Calculated properties

- gaseous IrHF4: ωB97M(2)//PBE0-D3(BJ) (remark: spin-orbit coupling is treated only roughly; a ground state's spin is unsure) relative energy of the broken-symmetry singlet (triplet = 0) 3.5 kJ mol⁻¹
- FeSi-type PdGa, r2SCAN structure: r2SCAN with spin–orbit coupling + Boltzmann transport with a constant relaxation time (remark: the same calculation in r2SCAN missed its lab check on Hall coefficients for a constant mean free path) ordinary RH at 295 K (low-field limit, negative if electron-like) 3.50 ×10⁻¹⁰ m³/C
- monoclinic As2Se3 in #14, Ta_i defect: G₀W₀@r2SCAN + r2SCAN+rVV10 relaxation energies (remark: a lower state may be missing; spin-orbit coupling matters here, and is left out; less sure for a partly filled d or f shell; a charge may not be stable; not converged with the cell's size; not checked against measurements) ε(1-/2-) − Ev 2.13 eV
- initially bare Cu(110), after adsorbing 5.6 S per nm², 0.72 nm² cell: rev-vdW-DF2//r2SCAN+rVV10 (remark: r2SCAN+rVV10 missed its lab check on level shifts) work function 5.25 eV, change in surface work function compared with the surface before modification 0.52 eV
- removal of one neutral hydrogen atom from N2H2⁺ in vacuum to leave N2H⁺, parent molecule: diazene: ωB97M-V//ωB97X-D3(BJ) (remark: not checked against measurements) E_diss at 0 K 1.38 eV
- hexagonal GaN, (H_i + Ge_Ga) complex, net spin 0 μB at charge +2 and 1 μB at charge +1, in a metastable form at charge +2: HISS (remark: one charge is never the lowest (negative U); the pair isn't bound at some charges; such barriers missed their lab check, and real ones can be far lower) ΔEb for hole capture, q = +1 (classical, from potential energy curves along the configuration coordinate) 0.81 eV
- a-InGaZnO4 at a low density of 5.24 g/cm³, O atom (bonded to 2 In and 1 Ga; 3.03 Å from the defect) at interstitial H (charge -1; as a hydroxyl; nearest metals Zn at 2.4 Å, Ga at 2.6 Å, In at 2.6 Å, In at 2.7 Å and Ga at 2.9 Å): DFT (r2SCAN) (remark: not checked against measurements; a learned potential made the glass; metals trap two of the electrons, and in HSE06 such forms are almost never as stable as charge +1; without the cell's charged background, about 0.2 eV higher per unit of positive charge; with the core hole its sign may differ) initial-state O 1s core-level shift (CLS) from the mean O binding energy in the defect-free film -0.42 eV, initial-state oxygen 1s core-electron binding energy minus that of the same atom without the defect -0.06 eV
- NiAs-type RhTe: RPBE (remark: not checked against measurements) SF, summed over both spins 30.7 Å⁻², ⟨vF⟩ 6.64 ×10⁵ m/s, density of states at the Fermi level 0.638 states/(eV atom)
- the transition state of the gas-phase abstraction Ir(MeCp)(chd) + NH2 → Ir(cyclo[CH2CHCHCHCHCH])(MeCp) + NH3, doublet path; chd: 1,3-cyclohexadiene: ωB97X-D3(BJ) C-H distance (breaking bond) 1.26 Å, C–H Mayer BO (bond being broken) 0.61, N-H distance (forming bond) 1.35 Å, N–H Mayer bond order (forming bond) 0.45
- Ti_6 cluster on monolayer WS2, lowest form found, unreacted with the surface: HSE06+D3(BJ)//r2SCAN+rVV10 (remark: the same calculation in r2SCAN+rVV10 missed its lab check; rests on an intact structure that is metastable against reacting with the surface; the program warned about an electronic state) energy gain per atom on clustering of isolated adatoms (positive if clustering is favorable) 1.29 eV, cohesive energy per atom of the adsorbed cluster, including its bonding to the surface, vs. free atoms (positive = bound) 3.13 eV, ΔE of fission into supported clusters of size 4 and 2 2.21 eV
- Ga vacancy near the interface of amorphous SiO2 on amorphous InGaZnO4 (model 2), 2.4 Å into the amorphous InGaZnO4 from interface 1: TASK (remark: one site in one model; a metastable level in HSE06; the defect moves or rebonds away from this site; includes a wider rearrangement of the stack; the same calculation in HSE06 missed its lab check) Fermi level above the amorphous InGaZnO4 VBM at which charge states -1 and -2 have equal formation energy 1.28 eV
- Se adsorbed on free-standing monolayer 1T-ZrSe2: r2SCAN+rVV10 (remark: depends on the cell's size; not checked against measurements) binding energy of the free neutral atom to the sheet (positive if bound) 1.93 eV
- P42/nmc tetragonal Hf0.5Zr0.5O2, Ga on 6.25% of cation sites, compensating O vacancies on 1.56% of O sites, clamped to the polar phase's (001) plane at -3% biaxial strain, in its own lowest orientation, one quasi-random Hf15Zr15Ga2O63 cell: HSE06 on r2SCAN+rVV10 geometries (remark: the same calculation in r2SCAN+rVV10 missed its lab check) relative energy (polar Pca2_1 film = 0) -23.7 meV per formula unit
- second intermediate in the aqueous cleavage of the Si-O bond of Si(OH)3-OSn(OH)3 (a cluster model of a silicate of Sn) by HF with H3O⁺, 3 further explicit waters, etchant at 1 mol/L, its parts already together, associative path; at this point: adduct: ωB97M-V/SMD//B3LYP-D4 Wiberg bond index of the Si–O bond to the leaving group 0.44, intrinsic atomic orbital (IAO) charge on the Si center 1.93 e, leaving-oxygen IAO charge -0.84 e, Wiberg bond order of the new Si–F bond 0.52
- gas-phase dissociation AuMe(N2)⁻ → AuMe⁻ + N2: ωB97M-V//ωB97X-D3(BJ) (remark: not checked against measurements) E_diss at 0 K 0.06 eV
- alpha-quartz SiO2 in #154, Ir_i defect, in its lowest form at each charge: DFT (r2SCAN) (remark: not checked against measurements) ε(2+/1+) − Ev 1.67 eV, pressure coefficient of ε(+2/+1) − EV 54 meV/GPa, linear pressure coefficient of E_CBM − ε(+2/+1) 39 meV/GPa
- β-Si3N4(0001) with 6.0 NH2 and 6.0 NH per nm², gain peak (mostly the bend of CH bonded to two C and Hf) in the infrared difference spectrum (after less before, reacting groups only, field normal to the surface, 20 cm-1 line width) of the step N-H* + Hf(MeCp)2Me(OMe) → N-Hf(MeCp)2(OMe)* + CH4, 1.5 nm² cell: r2SCAN+rVV10 (remark: such values missed their lab check in r2SCAN+rVV10; the product may have lower forms) ω_harm 1052 cm⁻¹
- breakup of the free negative ion ZrF3⁻ into ZrF2 and F⁻ fragments: ωB97M-V//ωB97X-D3(BJ) (remark: not checked against measurements; a ground state's spin is unsure) E_diss at 0 K 4.61 eV
- the gas-phase dissociative electron attachment e⁻ + Se(NMe2)2 → Se(NMe2) + NMe2⁻: r2SCAN-D4//ωB97X-D3(BJ) (remark: not checked against measurements) thermodynamic threshold energy at 0 K 1.14 eV
- pristine Si(001)(2×1), band of the scissor of PH2 bonded to Ge (one mode per cell) at the reacting site after the step PH3(g) → PH2* + H* (at the two atoms of one dimer (bare Ge and bare Ge)), 2.4 nm² cell: DFT-PBEsol (remark: not checked against measurements; the product may have lower forms; rough, from few k-points) in-plane IR intensity per cell (x + y) 34 km/mol
- bcc Nb, Sb_Nb defect: DFT-PBEsol (remark: this method makes the host too soft in shear; this method missed its lab check) change in defect formation energy at -1.5% volumetric strain under hydrostatic deformation 41 meV, change in defect formation energy at +1.5% volumetric strain under hydrostatic deformation -40 meV, formation energy relative to the unstrained crystal at -2% biaxial strain in the (110) plane 49 meV, formation energy relative to the unstrained crystal at +2% biaxial strain in the (110) plane 5 meV, change in defect formation energy at -1% strain under uniaxial stress along [100] 7 meV, change in defect formation energy at +1% strain under uniaxial stress along [100] -10 meV
- HfSiO4 in #141, (H_i + V_O) complex, charge -3, C1 symmetry, local vibrational mode: the 2nd highest of 2: PBEsol at r2SCAN's lattice harmonic vibrational wavenumber 1249 cm⁻¹
- single gas-phase pair of neutral O and Ge atoms, lowest electronic state found, relative to the separate atoms: scalar-relativistic PBE0 (remark: not checked against measurements) pair interaction energy at an interatomic distance of 1 Å 30.97 eV, pair interaction energy at an interatomic distance of 1.1 Å 13.95 eV, pair interaction energy at an interatomic distance of 1.2 Å 3.907 eV, pair interaction energy at an interatomic distance of 1.3 Å -1.773 eV, pair interaction energy at an interatomic distance of 1.4 Å -4.780 eV
- wurtzite Al0.83Sc0.17N with Ga on 50% of the cation sites, stress-free, one quasi-random Ga24Al16Sc8N48 cell, lowest unconstrained path found for polarization reversal in 48 formula units: HSE06 on r2SCAN+rVV10 geometries (remark: not checked against measurements) polarisation switching barrier 87.7 meV per formula unit
- single gas-phase pair of neutral Ca and Sc atoms, lowest electronic state found, positive if the Sc end is positive: scalar-relativistic r2SCAN electric dipole moment μ(r = 0.5 Å) 0.25 D, electric dipole moment μ(r = 0.6 Å) 0.04 D, electric dipole moment μ(r = 0.7 Å) 0.32 D, electric dipole moment μ(r = 0.8 Å) 0.35 D, electric dipole moment μ(r = 0.9 Å) 0.27 D, electric dipole moment μ(r = 1 Å) 0.13 D
- gas-phase dissociation AlEtCl2 → AlCl2 + C2H5: PBE0-D3(BJ)//ωB97X-D3(BJ) (remark: not checked against measurements) bond dissociation energy D_0 3.17 eV
- AlN in #186, ordered alloy with Ga substituting for 1 of 4 Al atoms, wurtzite structure, neutral Al3GaN4 cell of symmetry P3m1, Ga fills whole (0001) planes, in shear on (10-10) along [-12-10], other stresses relaxed: RPBE Cauchy shear stress τ under 21% shear deformation 17.9 GPa, Cauchy shear stress τ under 24.5% shear deformation 18.4 GPa, Cauchy shear stress τ under 28% shear deformation 17.9 GPa
- ALD of Mo (thermal mode, substrate Mo(110), reactant 1 Mo((CH3)3CN)2(N(CH3)2)2, reactant 2 (CH3)2NNH2), doses: 10 Pa for 2 s then 100 Pa for 10 s, with 5 s purges: a mean-field microkinetic model on RPBE//rev-vdW-DF2 (worse than guessing on published processes) (remark: this model missed its lab check; the model has no sink for the precursor's carbon, so any that stays limits growth; saturation is unsure, as dense layers rebuild the surface; no growth of Mo, with solid Mo2C favoured; that may be false, as this functional puts deposition too far uphill) net areal density of Mo atoms added per cycle at 100 °C 0.00 atoms/nm², net areal density of Mo atoms added per cycle at 200 °C 0.00 atoms/nm², net areal density of Mo atoms added per cycle at 300 °C 0.00 atoms/nm², net areal density of Mo atoms added per cycle at 400 °C 0.00 atoms/nm²
- amorphous phase of In-Ga-Zn-O with 3:1:1 cation stoichiometry, Ga atom (bonded to 6 O; 4.00 Å from the defect) at an O vacancy holding one H (charge +1; as H on metal; the missing O was bonded to 2 In and 1 Zn; nearest metals In at 1.8 Å, Zn at 1.9 Å, In at 2.1 Å, In at 3.3 Å and Zn at 3.4 Å): LAK on r2SCAN geometries (remark: such values missed their lab check; a learned potential made the glass; includes a lasting rearrangement of the glass) ⁷¹Ga C_Q -26.3 MHz
- atomic I adsorbed on Sc/Si-terminated ScSi(010) (axes c < a < b): r2SCAN+rVV10//rev-vdW-DF2 (remark: the same calculation in rev-vdW-DF2 missed its lab check on binding energies; the program warned about an electronic state) harmonic ΔG_ads at 200 °C, 10 Pa -3.02 eV, harmonic ΔG_ads at 300 °C, 10 Pa -2.82 eV, harmonic ΔG_ads at 400 °C, 10 Pa -2.62 eV
- WSi2 (C11b) (323) twin boundary: r2SCAN + Landauer transport (remark: this method missed its lab check on pure metals' clean boundaries; sensitive to the cell, as the crystal has few channels; may not be converged) specific resistance (resistance × area) 16.2 fΩ m², electron reflection coefficient R (mean) 69.7 %, area-normalized Landauer conductance 0.04300 ×10¹⁵ S/m²
- dangling bond on a Si atom with two Si-Ge bonds and one Si-O bond near the interface of a HfO2/SiO2 gate stack on Si0.75Ge0.25(001) pseudomorphically strained to Si, 0.4 Å into the Si0.75Ge0.25 from interface 4, the lower (001) face of Si0.75Ge0.25 against SiO2, total charge 0, reaction: Si-H + H2O → Si-OH + H2: DFT (r2SCAN) (remark: one path at one site in one model; the products have a lower arrangement; only H's modes are counted; not checked against measurements) zero-point energy correction to the forward activation energy, with hydrogen -0.148 eV, change in forward barrier height due to zero-point energy, deuterated -0.105 eV, ZPE correction to the reverse activation energy (H) -0.026 eV, ΔE_ZPE,rev (D) -0.018 eV, zero-point vibrational energy (ZPVE) correction to the energy of reaction, with H -0.123 eV, zero-point energy correction to the reaction energy, with deuterium -0.087 eV